Crystal; Space group; Case; Functional; Remark; Result
tetragonal K₂SrP₄O₁₂; I4̄; at 300 K; r2SCAN; -; "lattice heat conductivity 0.97 W/m-K; isotope-pure lattice thermal conductivity (LTC) 0.97 W/m-K; polycrystalline lattice thermal conductivity (100 nm grain size) 0.85 W/m-K; lattice contribution to the thermal diffusivity 0.52 mm²/s; isochoric heat capacity Cv 1.87 MJ/(m³ K); heat-capacity-weighted anharmonic linewidth (% of frequency) 3.3"
Rb2S2; P-62m; holes; HSE06 + SOC; -; "maximum PF/τ at 300 K 16 ×10¹⁰ W/(m K² s); maximum PF/τ at 600 K 22 ×10¹⁰ W/(m K² s); maximum PF/τ at 900 K 22 ×10¹⁰ W/(m K² s)"
Zr4CuP; P4/mcc; -; r2SCAN; without LO-TO splitting; maximum zone-center phonon frequency (no LO-TO splitting) 316 cm-1
hexagonal samarium trihydride; P3̄c1; electrons as charge carriers; r²SCAN + SOC; The undoped crystal's own electrons and holes change the coefficient by 10 μV/K or more up to 10¹⁸ per cm³ at 300 K, up to 10¹⁹ at 600 K and up to 10¹⁹ at 900 K, and the second set's often at heavier doping and lower temperature too. Those values, of which some even have their sign reversed, hang on the gap, and on giving electrons and holes the same relaxation time. r2SCAN usually makes a gap too narrow. In the DFT code and without spin-orbit coupling, HSE06 gives these bands a gap of 0.43 eV; "maximum PF/τ at 300 K 2.8 ×10¹⁰ W/(m K² s); maximum PF/τ at 600 K 7.8 ×10¹⁰ W/(m K² s); maximum PF/τ at 900 K 14 ×10¹⁰ W/(m K² s)"
SnGe2Si; I-42d; electrons; r²SCAN + SOC; The undoped crystal's own electrons and holes change the coefficient by 10 μV/K or more up to 10¹⁸ per cm³ at 600 K and up to 10¹⁹ at 900 K, and the second set's often at heavier doping and lower temperature too. Those values hang on the gap, and on giving electrons and holes the same relaxation time. r2SCAN usually makes a gap too narrow. HSE06 gives these bands a gap of 0.92 eV; "thermoelectric power at 900 K and a carrier density of 1e+18 cm⁻³ -262 μV K⁻¹; thermoelectric power at 900 K and a carrier density of 1e+19 cm⁻³ -424 μV K⁻¹; thermoelectric power at 900 K and a carrier density of 1e+20 cm⁻³ -260 μV K⁻¹; thermoelectric power at 900 K and a carrier density of 1e+21 cm⁻³ -112 μV K⁻¹"
triclinic La₈Cu₃O₁₆; P1; -; HSE06; -; "ion-clamped dielectric constant 6.45; refr. index 2.54; optical birefringence 0.737; R (below Eg) 0.189; electronic polarizability 56.6 Å³ per formula unit"
triclinic GaSe₂; P1; -; r²SCAN and r²SCAN+rVV10; -; "maximum Pockels coefficient r_max 18.4 pm/V; maximum electro-optic figure of merit n³r 735 pm/V; largest n³r divided by the dielectric constant along the field 43.3 pm/V"
monoclinic KLaSiS₄; P2₁/m; -; r²SCAN+rVV10; -; "Si–S nearest-neighbor distance 2.10 Å; La–S nearest-neighbor distance 2.88 Å; K–S nearest-neighbor distance 3.23 Å"
Cu2MgSnTe4; I-4; -; r²SCAN+rVV10; -; "root-mean-square displacement of copper along the c axis at 298 K 0.135 Å; root-mean-square displacement of copper perpendicular to the c axis at 298 K 0.140 Å; root-mean-square displacement of magnesium along the c axis at 298 K 0.134 Å; root-mean-square displacement of magnesium perpendicular to the c axis at 298 K 0.133 Å; root-mean-square displacement of tin along the c axis at 298 K 0.114 Å; root-mean-square displacement of tin perpendicular to the c axis at 298 K 0.112 Å"
tetragonal RhSbO₄; I4₁md; -; r2SCAN; -; "average phonon frequency of the Rh atoms 263 cm-1; average phonon frequency of the Sb atoms 236 cm-1; average phonon frequency of the O atoms 489 cm-1"
monoclinic K₂MnP₂S₆; P2₁/c; -; r²SCAN+rVV10; -; cv at 298 K 0.618 J/(g K)
monoclinic Ca₂NbWO₆; P2₁/c; -; r²SCAN+U; -; "high-frequency edge of the phonon DOS 752 cm-1; average phonon frequency ⟨ω⟩ 331 cm-1; Debye temperature from the mean phonon frequency 635 K; maximum phonon gap width Δω_max 62 cm-1; energy of zero-point lattice vibrations 61.6 meV per atom; cv at 298 K 0.437 J/(g K)"
pyrite-type platinum diphosphide; Pa3̄; at 600 K; r2SCAN; -; "frequency at 50% cumulative lattice thermal conductivity 93 cm-1; frequency at 90% cumulative lattice thermal conductivity 155 cm-1"
monoclinic Pb₂CdO₂Cl₂; C2/m; -; r²SCAN+rVV10; -; theoretical lowest direct energy gap with spin–orbit effects 2.73 eV
cubic CdZn₃Te₄; P4̄3m; -; HSE06 + SOC; -; Seebeck coefficient α at 900 K without doping -573 μV K⁻¹
rhombohedral LiSr₃NbO₆; R3̄c; -; r2SCAN; -; "root-mean-square displacement of lithium along the c axis at 298 K 0.151 Å; root-mean-square displacement of lithium perpendicular to the c axis at 298 K 0.266 Å; root-mean-square displacement of strontium along the c axis at 298 K 0.080 Å; root-mean-square displacement of strontium perpendicular to the c axis at 298 K 0.082 Å; root-mean-square displacement of niobium along the c axis at 298 K 0.074 Å; root-mean-square displacement of niobium perpendicular to the c axis at 298 K 0.068 Å"